compound	system	theory	net number of unpaired spins	highest occupied orbital energy [eV]
a free neutral Xe atom	lowest spin-unrestricted state found	scalar-relativistic r2SCAN	0.00	-8.59